1. ScCr2AlS6 (space group R3), Va_Cr^0 center (site 2 of 2), 30-atom cell: rSCAN net spin magnetization integrated over the cell 12.01 μB, largest local spin magnetic moment μ_spin 3.023 μB
2. K3NaP2O6F2 (space group P-3m1), Va_K^0 center (6-fold site), 28-atom cell: vdW-DF-cx (remark: doubtful: the moment doesn't fit the electron count, so bands are partly filled on this k-mesh) net spin magnetization integrated over the cell 0.777 μB, largest local spin magnetic moment μ_spin 0.141 μB
3. ZnIn6GeN8 (space group Pm), Va_In^0 center (site 6 of 6), 32-atom cell: DFT (PBEsol) net spin magnetization integrated over the cell 2.989 μB, largest local spin magnetic moment μ_spin 0.578 μB
4. CdBi2PbO6 (space group R3), H_O center (site 1 of 2), 1 in 24: HISS net spin magnetization integrated over the cell 1 μB, largest local spin magnetic moment μ_spin 0.210 μB
5. Cs2NaVI6 (space group P-3m1), Va_Cs^0 center, 30-atom cell: HSE06 hybrid DFT net spin magnetization integrated over the cell 5.29 μB, largest local spin magnetic moment μ_spin 2.051 μB
6. InGa2Al5N8 (space group P-4m2), Va_Ga^0 center, 32-atom cell: r2SCAN meta-GGA net spin magnetization integrated over the cell 3 μB, largest local spin magnetic moment μ_spin 0.582 μB
7. MgZnTe2 (space group Pnma), Va_Zn^0 center, 32-atom cell: DFT-LDA (remark: doubtful: the moment doesn't fit the electron count, so bands are partly filled on this k-mesh) net spin magnetization integrated over the cell 1.096 μB, largest local spin magnetic moment μ_spin 0.436 μB
8. RaB2SnO6 (space group R-3), Va_Ra^0 center, 40-atom cell: optB88-vdW net spin magnetization integrated over the cell 2 μB, largest local spin magnetic moment μ_spin 0.137 μB